Calculated properties

As measured, unstrained CoSi2 (cubic, Fm-3m) has a density of 4.95 g/cm³. GGA-PBE gives fluorite-type cobalt disilicide (Fm-3m) (+0.75% biaxial strain in the (001) plane) a mass density of 4.943 g/cm3, an avg. NN distance rNN of 2.324 Å, a min. Si–1NN distance of 2.324 Å, a longest Si–X distance (X = first-shell neighbor) of 2.324 Å and a strain perpendicular to the (001) plane of -0.948 %.
GGA-PBE gives Rh2InGe3 (Fmm2) a mass density of 8.687 g/cm3, an avg. NN distance rNN of 2.658 Å, a unit cell dimension a of 5.552 Å, a unit-cell parameter b of 8.810 Å, a lattice constant c of 8.418 Å and a mean In-site bond distance (CN = 15) of 3.096 Å.
GGA-PBE gives Ba2SrHf3O9 (P4/mmm) a mass density of 7.853 g/cm3, an avg. NN distance rNN of 2.259 Å, a unit cell dimension a of 4.187 Å, a lattice constant c of 12.56 Å and a mean Hf-site bond distance (CN = 6) of 2.094 Å.
r²SCAN+D3(BJ) predicts that BiNbC2 (P63mc) has a mass density of 7.088 g/cm3, an avg. NN distance rNN of 2.120 Å, a unit cell dimension a of 3.463 Å, a lattice constant c of 14.71 Å and a mean Nb-site bond distance (CN = 4) of 2.059 Å.
GGA-PBEsol gives Pb2TeS (Ima2) a mass density of 8.233 g/cm3, an avg. NN distance rNN of 2.969 Å, a unit cell dimension a of 7.545 Å, a unit-cell parameter b of 7.545 Å, a lattice constant c of 8.136 Å and a mean Pb-site bond distance (CN = 2) of 2.859 Å.
GGA-PBEsol predicts that WNb2CN2 (C2) has a mass density of 10.74 g/cm3, an avg. NN distance rNN of 2.200 Å, a unit cell dimension a of 6.409 Å, a unit-cell parameter b of 5.067 Å, a lattice constant c of 4.080 Å and a cell angle beta (conventional cell) of 107.0 degrees.
In the lab, Pd (Fm-3m) shows a density of 12.02 g/cm³ (at STP) and a = 3.89 Å (fcc). GGA-PBEsol predicts that palladium (Pd) has a mass density of 12.17 g/cm3, an avg. NN distance rNN of 2.739 Å, a unit cell dimension a of 3.873 Å and a mean Pd-site bond distance (CN = 12) of 2.739 Å.
In the lab, MnZn3 (P63/mmc) shows a = 2.75 Å (ε', Ni3Sn type, hcp subcell, metastable quenched phase). GGA-PBEsol gives MnZn3 (P6_3/mmc) a mass density of 7.867 g/cm3, an avg. NN distance rNN of 2.626 Å, a unit cell dimension a of 5.355 Å, a lattice constant c of 4.268 Å and a mean Zn-site bond distance (CN = 12) of 2.658 Å.
GGA-PBEsol gives LaGdCuO4 (Cmmm) a mass density of 7.593 g/cm3, an avg. NN distance rNN of 2.144 Å, a unit cell dimension a of 5.524 Å, a unit-cell parameter b of 12.14 Å and a lattice constant c of 5.528 Å.
GGA-PBE predicts that MgZnGe2O6 (R3) has a mass density of 5.378 g/cm3, an avg. NN distance rNN of 1.927 Å, a unit cell dimension a of 5.025 Å, a lattice constant c of 14.02 Å and a mean Ge-site bond distance (CN = 6) of 1.933 Å.
GGA-PBE predicts that Pt3Zn3Ga2 (Pm) has a mass density of 12.56 g/cm3, an avg. NN distance rNN of 2.612 Å, a unit cell dimension a of 5.142 Å, a unit-cell parameter b of 4.336 Å, a lattice constant c of 5.479 Å and a cell angle beta (conventional cell) of 94.98 degrees.
GGA-PBEsol predicts that LiBiO2 (I4_1/amd) has a mass density of 7.758 g/cm3, an avg. NN distance rNN of 2.350 Å, a unit cell dimension a of 4.701 Å, a lattice constant c of 9.605 Å and a mean Bi-site bond distance (CN = 6) of 2.372 Å.
DFT-LDA gives YAg4In (F-43m) (-0.5% biaxial strain in the (001) plane) a mass density of 9.422 g/cm3, an avg. NN distance rNN of 2.848 Å, a min. Ag–1NN distance of 2.690 Å, a longest Ag–X distance (X = first-shell neighbor) of 2.711 Å and a strain perpendicular to the (001) plane of 0.559 %.
GGA-PBEsol gives SrPdCdCu (F-43m) a mass density of 7.609 g/cm3, an avg. NN distance rNN of 2.971 Å, a unit cell dimension a of 6.861 Å and a mean Sr-site bond distance (CN = 8) of 2.971 Å.
GGA-PBE gives HfNbGa4 (Pmmm) a mass density of 8.765 g/cm3, an avg. NN distance rNN of 2.656 Å, a unit cell dimension a of 2.924 Å, a unit-cell parameter b of 4.068 Å, a lattice constant c of 8.764 Å and a mean Nb-site bond distance (CN = 14) of 2.973 Å.
When MgTe (wurtzite, P63mc) is measured, the density is 3.85 g/cm³. DFT-LDA gives magnesium telluride (MgTe) (P6_3/mmc) a mass density of 4.135 g/cm3, an avg. NN distance rNN of 2.781 Å, a unit cell dimension a of 4.817 Å, a lattice constant c of 6.072 Å and a mean Mg-site bond distance (CN = 3) of 2.781 Å.
GGA-PBEsol predicts that NiGa2SnO6 (P-6m2) has a mass density of 6.203 g/cm3, an avg. NN distance rNN of 1.961 Å, a unit cell dimension a of 3.353 Å, a lattice constant c of 11.35 Å and a mean Ga-site bond distance (CN = 7) of 2.186 Å.
Measurements on CoPt (P4/mmm) find a density of 15.5 g/cm³ (equiatomic permanent-magnet alloy). GGA-PBEsol predicts that L11 CoPt (spins alternating (0001) planes) has a mass density of 16.22 g/cm3 and an avg. NN distance rNN of 2.609 Å.
GGA-PBEsol gives SnMg3Hf4O12 (Im-3) a mass density of 7.737 g/cm3, an avg. NN distance rNN of 2.085 Å, a unit cell dimension a of 7.781 Å and a mean Mg-site bond distance (CN = 4) of 2.042 Å.
GGA-PBEsol predicts that Sc5In2N7 (C2/m) has a mass density of 5.650 g/cm3, an avg. NN distance rNN of 2.222 Å, a unit cell dimension a of 10.58 Å, a unit-cell parameter b of 3.213 Å, a lattice constant c of 9.605 Å and a cell angle beta (conventional cell) of 95.97 degrees.
As measured, In (I4/mmm) has a density of 7.3 g/cm³ (face-centred tetragonal, 293.2 K). r2SCAN meta-GGA gives body-centered tetragonal indium a mass density of 7.261 g/cm3 and an avg. NN distance rNN of 3.285 Å.
GGA-PBEsol gives Mg3CTe (Pm-3m) (+1.2% biaxial strain in the (001) plane) a mass density of 3.913 g/cm3, an avg. NN distance rNN of 2.420 Å, a min. Mg–1NN distance of 2.214 Å, a longest Mg–X distance (X = first-shell neighbor) of 2.257 Å and a strain perpendicular to the (001) plane of -0.728 %.
GGA-PBE gives Ni2FeCo (Pmm2) a mass density of 8.697 g/cm3, an avg. NN distance rNN of 2.488 Å, a unit cell dimension a of 2.501 Å, a unit-cell parameter b of 4.056 Å, a lattice constant c of 4.370 Å and a mean Ni-site bond distance (CN = 12) of 2.500 Å.
GGA-PBEsol predicts that Cd2SSe (P3m1) has a mass density of 5.263 g/cm3 and an avg. NN distance rNN of 2.555 Å.